Calculated properties

At the DFT-r2SCAN level, a Ni5Si(001) slab in Cmmm shows a surface energy of 2.47 J/m2. According to DFT-r2SCAN, the (114) surface of MnPt2 in I41/amd has a surface energy of 1.93 J/m2. According to r2SCAN+rVV10, an ordered Mg0.25Zn0.75Te(102) slab in I-42m has a surface energy of 0.44 J/m2. According to DFT-r2SCAN, a FeCo3Al2(001) slab in P4/mmm has a surface energy of 2.65 J/m2. At the r2SCAN+rVV10 level, a Tl2Cu2SnTe4(123) slab in Ibam shows a surface energy of 0.36 J/m2. According to DFT-r2SCAN, a Cr3BO6(101) slab in Pnma has a surface energy of 1.80 J/m2. At the DFT-PBEsol level, a Zr2Ge(332) slab in I4/mcm shows a surface energy of 2.09 J/m2. According to DFT-r2SCAN, an In6Si2O7(0001) slab in P-3 has a surface energy of 0.28 J/m2. According to DFT-r2SCAN, a Ti5VFe4(0001) slab in R-3m has a surface energy of 2.38 J/m2. At the r2SCAN+rVV10 level, the (001) surface of Ag2MgSiTe4 in I-42m shows a surface energy of 0.34 J/m2. According to r2SCAN+rVV10, an Ag2SO3(101) slab in P2_1/c has a surface energy of 0.53 J/m2. At the DFT-r2SCAN level, a Zr4Ta2C5(10-1) slab in C2/m shows a surface energy of 1.99 J/m2. According to r2SCAN+U, a ZnNiP4O12(10-2) slab in C2/c has a surface energy of 0.96 J/m2. According to DFT-r2SCAN, a Mg2Ag(105) slab in I4/mmm has a surface energy of 0.87 J/m2. At the DFT-r2SCAN level, a LiIrF6(01-15) slab in R-3 shows a surface energy of 0.19 J/m2. According to DFT-r2SCAN, a BaGe6N8(110) slab in Imm2 (remark: may be polar) has a surface energy of 1.94 J/m2. At the DFT-r2SCAN level, an ordered AgGaSe1.5S0.5(101) slab in C2 shows a surface energy of 0.40 J/m2. At the DFT-r2SCAN level, the (10-11) surface of Ba3Nb2O8 in R-3 shows a surface energy of 0.61 J/m2. At the DFT-r2SCAN level, the (101) surface of SrLaFeO4 in I4mm (remark: may be polar) shows a surface energy of 1.12 J/m2. At the r2SCAN+rVV10 level, the (210) surface of RhSbSe in P213 shows a surface energy of 1.49 J/m2. At the r2SCAN+rVV10 level, a Sc2SnTe4(100) slab in C2/m (remark: may be polar) shows a surface energy of 0.65 J/m2. At the DFT-r2SCAN level, a Sc8OsPt2(20-1) slab in C2/m shows a surface energy of 1.39 J/m2. At the r2SCAN+rVV10 level, a ZrSnTe4(010) slab in Cmc2_1 shows a surface energy of 0.18 J/m2. According to DFT-r2SCAN, an Y3PdAl3Si2(21-30) slab in P-62m has a surface energy of 1.31 J/m2. According to DFT-r2SCAN, a Tc4Al3(001) slab in I4/mmm has a surface energy of 1.58 J/m2. At the DFT-r2SCAN level, a MnFeGa(110) slab in P4/nmm shows a surface energy of 1.39 J/m2. According to DFT-r2SCAN, an YCrO4(310) slab in I4_1/amd has a surface energy of 0.72 J/m2. According to DFT-r2SCAN, a LuInO3(10-14) slab in R-3 has a surface energy of 1.50 J/m2. At the r2SCAN+rVV10 level, the (111) surface of Sc3ZrO in P4/mmm shows a surface energy of 1.43 J/m2. According to r2SCAN+rVV10, a CdGeN2(010) slab in Pna2_1 has a surface energy of 1.85 J/m2. At the DFT-r2SCAN level, a CaZn5(11-21) slab in P6/mmm shows a surface energy of 1.02 J/m2. At the r2SCAN+rVV10 level, a Cu2ZnGeTe2S2(11-2) slab in P1 (remark: may be polar) shows a surface energy of 0.59 J/m2.